Simulation summary

## wurtzite GaN [P63mc, #186], F–Be defect pair (F_i–Be_Ga), charge -1, spin 1/2, about Cs symmetry, nucleus: Ga with 4 N at 1.96 to 1.97 Å, 2.46 Å from the atom with the most spin
DFT-HSE06 results
CQ(⁶⁹Ga): 5.64 MHz
quadrupole asymmetry parameter: 0.51
spin-up minus spin-down electron count in the atom's Voronoi cell: 0.003 electrons
spin-up minus spin-down s occupation in the atom's PAW sphere: -0.005 electrons
integrated p spin density inside the atomic PAW sphere: -0.005 electrons
d-orbital spin population in the atom's PAW sphere: 0.008 electrons